{"compound": "V2WCr3", "space_group": "Cmmm", "method": "r²SCAN", "interband ε2 (0.5 eV)": 22, "interband ε2 (0.75 eV)": 17, "interband ε2 (1 eV)": 18, "interband ε2 (1.25 eV)": 17, "interband ε2 (1.5 eV)": 17, "interband ε2 (2 eV)": 31}
{"compound": "MnNi5As", "space_group": "P4/mmm", "method": "r²SCAN", "electrons per atom (filled shells, Mn 3d)": 5.6, "band centre from the Fermi level (filled shells, Mn 3d) [eV]": -2.68, "electrons per atom (filled shells, Ni 3d)": 8.9, "band centre from the Fermi level (filled shells, Ni 3d) [eV]": -1.95, "electrons per atom (filled shells, As 4s)": 1.6, "band centre from the Fermi level (filled shells, As 4s) [eV]": -12.60}
{"compound": "Sc6Sn2P", "space_group": "P-62m", "method": "r²SCAN", "log moment slope with log volume": 1.76, "hydrostatic bulk modulus [GPa]": 80.2}
{"compound": "FrGdZnS3", "space_group": "Cmcm", "method": "r2SCAN+rVV10", "calculated band gap [eV]": 3.04}
{"compound": "Sc4SbN2S", "space_group": "P-6m2", "method": "r²SCAN", "electrons per atom (filled shells, Sc 3d)": 1.7, "band centre from the Fermi level (filled shells, Sc 3d) [eV]": -3.11, "electrons per atom (filled shells, Sb 5s)": 1.6, "band centre from the Fermi level (filled shells, Sb 5s) [eV]": -10.10, "electrons per atom (filled shells, Sb 5p)": 3.6, "band centre from the Fermi level (filled shells, Sb 5p) [eV]": -3.65}
{"compound": "Ti3Pt2Ga4", "space_group": "C2/m", "method": "r²SCAN", "shear modulus [GPa]": 74.9, "Young's modulus [GPa]": 192, "Poisson ratio": 0.28, "density [g/cm³]": 9.64, "hydrostatic bulk modulus [GPa]": 145, "universal anisotropy index": 0.28}
{"compound": "CoNi2AuN", "space_group": "P4/mmm", "method": "r²SCAN", "states at Fermi level with spin-orbit coupling [per eV per atom]": 0.47}
{"compound": "PdTiO4", "space_group": "I41md", "method": "r²SCAN", "shear modulus [GPa]": 82.8, "Young's modulus [GPa]": 222, "Poisson ratio": 0.34, "density [g/cm³]": 5.72, "hydrostatic bulk modulus [GPa]": 226, "universal anisotropy index": 4.9}
{"compound": "La3Ga3Si2", "space_group": "Cmcm", "method": "r²SCAN", "absorption of a small sphere in water (400 to 700 nm) [μm²/μm³]": 14, "absorption of a small sphere in water (700 to 1350 nm) [μm²/μm³]": 6.3}
{"compound": "SrMgI4", "space_group": "P2/m", "method": "r2SCAN+rVV10", "mean Bader basin volume (Sr) [Å³]": 20.0, "mean Bader basin volume (Mg) [Å³]": 6.8, "mean Bader basin volume (I) [Å³]": 52.3}
{"compound": "Hf3NbFe2", "space_group": "P4/mmm", "method": "r²SCAN", "states at Fermi level with spin-orbit coupling [per eV per atom]": 0.61, "cohesive energy with spin-orbit coupling [eV/atom]": 5.66}
{"compound": "CrU2Se6", "space_group": "P21/c", "method": "r²SCAN", "states at the Fermi level [per eV per atom]": 0.42}
{"compound": "K2Ag2GeBr6", "space_group": "C2/m", "method": "r2SCAN+rVV10 shifted to the HSE06 gap", "refractive index at 589 nm (at 5° from c)": 2.13, "refractive index at 589 nm (along b)": 2.16, "refractive index at 589 nm (nearly perpendicular to the bc plane)": 2.26}
{"compound": "SrZrF6", "space_group": "Cmme", "method": "r²SCAN", "quadrupole coupling size (Zr) [MHz]": 36.9, "highest NQR line (Zr) [MHz]": 11.1}
{"compound": "SrPd2Zn3", "space_group": "P6/mmm", "method": "r²SCAN", "shear modulus [GPa]": 36.5, "Young's modulus [GPa]": 96.2, "Poisson ratio": 0.32, "density [g/cm³]": 7.50, "hydrostatic bulk modulus [GPa]": 86.1, "universal anisotropy index": 0.14}
{"compound": "Mn5SiP2", "space_group": "Immm", "method": "r²SCAN", "field gradient Vzz (Si) [×10²¹ V/m²]": -0.73, "field gradient's asymmetry (Si)": 0.15, "field gradient Vzz (P) [×10²¹ V/m²]": -2.22, "field gradient's asymmetry (P)": 0.61}